{"formula": "C1 Ge3 Si2 Sn2", "sg": "Cm", "xc": "DFT-PBE", "formation energy [eV per atom]": 0.4}
{"formula": "ordered LiCl0.5Br0.5", "sg": "P3m1", "case": "neutral Li vacancy defect (v_Li) (next to 1 Br and 3 Cl), cell size N_atoms = 36", "xc": "DFT-PBEsol", "mean outward shift of the defect site's first shell of neighbours [Å]": 0.090, "largest shift of a host atom [Å]": 0.168}
{"formula": "ordered Si3.5Ge0.5C3", "sg": "Cm", "case": "Al incorporated on the Si sublattice (Al_Si) (site 2 of 7), with 7.14% aluminum", "xc": "DFT-r2SCAN", "density of states within about 0.4 eV of the Fermi level [states/eV per atom]": 0.018}
{"formula": "ordered AlP0.75As0.25", "sg": "Cm", "case": "(010) face, 5.9 Å thick", "xc": "DFT-PBEsol", "mean distance to the nearest neighbour [Å]": 2.358, "distance between the film's outermost nuclei [Å]": 4.478, "shortest distance between two atoms [Å]": 2.324}
{"formula": "Br2 Cl3 I1 Pb2 Rb2", "sg": "Pmm2", "xc": "DFT-PBE", "hole mass (harmonic mean over directions) [m_e]": 0.213}
{"formula": "ordered Cd0.5Hg0.5S", "case": "(11-20) film, roughly 8 Å in thickness, a {110} face of the cubic parent, outermost sulfur substituted with selenium", "xc": "DFT-PBE", "ionization potential [eV]": 5.5}
{"formula": "zincblende copper(I) chloride", "sg": "F-43m", "case": "(110) face, 3.8 Å thick", "xc": "r²SCAN+D3(BJ)", "electron affinity [eV]": 3.0}
{"formula": "cubic titanium hydride", "case": "neutral Ti vacancy defect (v_Ti), cell size N_atoms = 48", "xc": "DFT-PBEsol", "density of states within about 0.4 eV of the Fermi level [states/eV per atom]": 0.406}
{"formula": "C1 N2 Nb2 Zr1", "sg": "C2/m", "case": "Hf incorporated on the Zr sublattice (Hf_Zr), 1 out of 5", "xc": "MS2", "remark": "doubtful: it includes the strain energy of another functional's geometry", "substitution energy [eV]": -0.1}
{"formula": "Ag4 O4 Pb1 Sr1", "sg": "C2", "case": "P incorporated on the O sublattice (P_O) (3-fold site), 1 out of 12", "xc": "DFT-PBE", "net spin moment of the cell [μB]": 1, "largest spin moment on one atom [μB]": 0.208}
{"formula": "Pb1 S2 Zn1", "sg": "Cm", "case": "(010) face, 3.7 Å thick", "xc": "HSE06@PBE", "calculated smallest direct gap [eV]": 3.511}
{"formula": "Cu1 La1 Si1", "sg": "P63/mmc", "case": "Sn incorporated on the Si sublattice (Sn_Si), 1 out of 8", "xc": "DFT-PBEsol", "density of states within about 0.4 eV of the Fermi level [states/eV per atom]": 0.606}
{"formula": "Ta2VC3", "sg": "P-3m1", "case": "neutral C vacancy (next to 3 Ta and 3 V), 24-atom cell, from the pure elements", "xc": "DFT-PBE", "formation energy [eV]": 0.1}
{"formula": "nickel monoaluminide (NiAl)", "sg": "R-3m", "case": "Pt incorporated on the Ni sublattice (Pt_Ni), biaxial ε∥ = +1.6% in (0001) ({111} in cubic indices), 1/16 substitution", "xc": "DFT-PBEsol", "density of states within about 0.4 eV of the Fermi level [states/eV per atom]": 0.488}
{"formula": "Ge1 Pd1 Pt1 Si1", "sg": "Pmn21", "xc": "MACE-MPA-0 (machine-learned potential)", "volume [Å³ per atom]": 16}
{"formula": "Cr1 Pt1 Se4", "case": "sheet", "xc": "DFT-HSE06", "remark": "doubtful: this k-mesh is coarse for a metal", "work function [eV]": 6.3}
{"formula": "HfZrSe2Te2", "sg": "P2/m", "xc": "r²SCAN+D3(BJ)", "density of states within about 0.2 eV of the Fermi level [states/eV per atom]": 0.081}
{"formula": "Fe3NiB2", "sg": "Fmm2", "case": "(110) surface, 3.5 Å film", "xc": "DFT (LDA)", "work function [eV]": 4.8}
{"formula": "Hf2 O12 Si2 Sn1 Zr1", "sg": "C2", "xc": "DFT-r2SCAN", "remark": "doubtful: it includes the strain energy of another functional's geometry", "formation energy [eV per atom]": -3.0}
{"formula": "antimony trisulfide (Sb2S3)", "sg": "R-3m", "case": "sheet, 3-layer", "xc": "DFT (LDA)", "ionization potential [eV]": 5.8}
{"formula": "zincblende Si0.5Ge0.5", "case": "neutral Si vacancy defect (v_Si), cell size N_atoms = 32", "xc": "GFN1-xTB (tight binding)", "calculated widest gap near the Fermi level [eV]": 0.264, "calculated gap between filled and empty levels [eV]": 0.000, "measured": "Si0.5Ge0.5 (alloy, amorphous): optical gap 1.43 eV (film, hydrogenated a-Si,Ge:H, about 50 at.% Ge, magnetron sputtered, Tauc plot)"}
{"formula": "HfNi2GaAs", "sg": "I4mm", "case": "(100) surface, 7.6 Å film", "xc": "DFT-PBE", "density of states within about 0.2 eV of the Fermi level [states/eV per atom]": 0.690}
{"formula": "SrCaSi4", "sg": "P2/c", "xc": "PBE+D3(BJ)", "remark": "doubtful: it includes the strain energy of another functional's geometry", "formation energy [eV per atom]": -0.4}
{"formula": "ordered Ga0.8Al0.2Sb", "sg": "Imm2", "case": "(100) face, 8.7 Å thick", "xc": "revTPSS", "electron affinity [eV]": 4.0}